Simulation summary

r²SCAN predicts that LaCr$_{2}$Si$_{2}$ (space group I4/mmm, #139) (-0.8% [110] uniaxial strain) has an electronic density of states near the Fermi level (within about 0.2 eV) of 0.450 states/eV per atom, a maximum atom-resolved spin moment of 3.445 μ_B, a strain-induced change in total energy of 0.601 meV per atom and a uniaxial stress (tension positive) of -1.277 GPa.
LDA gives Sr$_{2}$CoAl (space group R3m, #160) an electronic density of states near the Fermi level (within about 0.2 eV) of 0.870 states/eV per atom and a ⟨v$_{F}$⟩ of 2.923 10⁵ m/s.
r²SCAN predicts that UCoP$_{2}$ (space group P4/nmm, #129) (+3% [001] uniaxial strain) has an electronic density of states near the Fermi level (within about 0.2 eV) of 0.631 states/eV per atom, a spin polarisation near the Fermi level of 61.98 % and a maximum atom-resolved spin moment of 2.128 μ_B.
HSE gives MgAuSb (space group F-43m) (+1% biaxial strain in the (001) plane) an electronic density of states near the Fermi level (within about 0.2 eV) of 0.101 states/eV per atom, a strain-induced change in total energy of 1.221 meV per atom and an avg. in-plane stress (+ = tension) of 0.870 GPa.
r²SCAN predicts that Ti$_{2}$NbSn (space group Cmcm, #63) has an electronic density of states near the Fermi level (within about 0.2 eV) of 0.851 states/eV per atom.
HSE gives Zr$_{3}$Zn$_{4}$Si$_{2}$ (space group P-62m, #189) an electronic density of states near the Fermi level (within about 0.2 eV) of 0.512 states/eV per atom, a Voigt–Reuss–Hill shear modulus of 46.32 GPa, a Young's modulus (Voigt–Reuss–Hill average) of 123.4 GPa, an elastic modulus C$_{11}$ of 147.8 GPa, an elastic modulus C$_{12}$ of 97.63 GPa and an elastic modulus C$_{13}$ of 111.7 GPa.
LAK gives MnPdN$_{2}$ (space group I-42d, #122) (-3.6% [100] uniaxial strain) an electronic density of states near the Fermi level (within about 0.2 eV) of 0.719 states/eV per atom.
r²SCAN+SOC predicts that Y$_{2}$GaAl$_{4}$Si (space group Amm2, #38) (biaxially strained by +1.5% in the (001) plane) has an electronic density of states near the Fermi level (within about 0.2 eV) of 0.227 states/eV per atom.
HSE gives Sn$_{2}$PtTe$_{6}$ (space group P-3m1, #164) (biaxially strained by -2.4% in the (10-10) plane) an electronic density of states near the Fermi level (within about 0.2 eV) of 0.253 states/eV per atom.
r²SCAN+rVV10 gives 1T-HfTe$_{2}$ (space group P-3m1, #164) (+2.25% shear deformation between [1-100] and [11-20]) an electronic density of states near the Fermi level (within about 0.2 eV) of 0.169 states/eV per atom and a ⟨v$_{F}$⟩ of 3.777 10⁵ m/s.
SOGGA gives MnPt$_{7}$Si$_{2}$ (space group I4/mmm, #139) an electronic density of states near the Fermi level (within about 0.2 eV) of 0.443 states/eV per atom, a spin polarisation near the Fermi level of 10.18 %, a maximum atom-resolved spin moment of 3.757 μ_B, a magnetocrystalline anisotropy energy (MAE, easy axis positive) of -0.283 meV per atom, a MCA energy density (+ easy axis, − easy plane) of -3.020 MJ/m³ and an orbital moment of the most magnetic element of 0.028 μ_B.
GGA-PBEsol gives Mn3Sn2Se2 (space group R-3m) an electronic density of states near the Fermi level (within about 0.2 eV) of 0.486 states/eV per atom, a spin polarisation near the Fermi level of -12.75 %, a maximum atom-resolved spin moment of 1.847 μ_B, a magnetocrystalline anisotropy energy (MAE, easy axis positive) of 0.092 meV per atom, a MCA energy density (+ easy axis, − easy plane) of 0.869 MJ/m³ and an orbital moment of the most magnetic element of 0.034 μ_B.
r²SCAN+rVV10 predicts that Sc5Pt4Li (space group P4/mmm) (-2.4% biaxial strain in the (001) plane) has an electronic density of states near the Fermi level (within about 0.2 eV) of 0.718 states/eV per atom.
MVS predicts that NiAs-type NbS (pressure: 7.5 GPa) has an electronic density of states near the Fermi level (within about 0.2 eV) of 0.640 states/eV per atom and a ⟨v$_{F}$⟩ of 5.435 10⁵ m/s.
optPBE-vdW predicts that GdMn$_{2}$Si$_{2}$ (space group I4/mmm, #139) (+1.6% equibiaxial strain in (001), other strain components zero) has an electronic density of states near the Fermi level (within about 0.2 eV) of 0.628 states/eV per atom, a spin polarisation near the Fermi level of -26.02 %, a maximum atom-resolved spin moment of 6.742 μ_B, a strain-induced change in total energy of 6.731 meV per atom and an avg. in-plane stress (+ = tension) of 4.253 GPa.
HSE predicts that Ga$_{3}$S$_{4}$ (space group C2/m, #12) has an electronic density of states near the Fermi level (within about 0.2 eV) of 0.125 states/eV per atom.